{"formula": "one added water molecule (whole or as two hydroxyls) in amorphous Ga-Zn oxide (Ga:Zn = 2:1)", "case": "at a site beside a void where it rests at charge 0 as two hydroxyls, with O bonded to Zn at 1.99 Å, Zn at 2.00 Å, Zn at 2.18 Å, and O bonded to Zn at 2.01 Å, Zn at 2.04 Å, Ga at 2.12 Å", "xc": "HSE06 (relaxed in HSE06)", "remark": "a learned potential made the glass; not checked against measurements, and a related check on crystals missed; one site in one model", "energy as two hydroxyls less that as the whole molecule [eV]": -1.01}
{"formula": "one added water molecule (whole or as two hydroxyls) in amorphous In-Ga-Zn oxide (In:Ga:Zn = 1:2:1)", "case": "at a site beside a void where it rests at charge 0 as two hydroxyls, with O bonded to Ga at 2.06 Å, In at 2.19 Å, In at 2.39 Å, and O bonded to Ga at 1.90 Å, Zn at 2.20 Å, Zn at 2.32 Å", "xc": "HSE06", "remark": "a learned potential made the glass; not checked against measurements, and a related check on crystals missed; one site in one model; includes a lasting rearrangement of the glass", "energy as two hydroxyls less that as the whole molecule [eV]": -0.92}
{"formula": "H2O/2OH defect from one additional water molecule in amorphous In-Ga-Zn-O (cation composition 5:1:6)", "case": "at a site beside a void where it rests at charge 0 as two hydroxyls, with O bonded to Zn at 2.06 Å, In at 2.23 Å, In at 2.42 Å, and O bonded to Zn at 1.93 Å, Zn at 1.98 Å, Zn at 2.13 Å", "xc": "DD-PBE0", "remark": "a learned potential made the glass; not checked against measurements, and a related check on crystals missed; one site in one model", "energy as two hydroxyls less that as the whole molecule [eV]": -1.11}
{"formula": "H2O/2OH defect from one additional water molecule in amorphous In-Ga-Zn-O (cation composition 2:1:1)", "case": "at a site beside a void where it rests at charge 0 as a whole molecule, with O bonded to Zn at 2.11 Å", "xc": "HSE06", "remark": "a learned potential made the glass; not checked against measurements, and a related check on crystals missed; one site in one model", "energy as two hydroxyls less that as the whole molecule [eV]": 0.01}